Compound, Symmetry, Case, Functional, Volume [Å³ per atom]
cubic Pb2CoWS6, "Fm-3m, No. 225", at 8 GPa, PBE, 18.9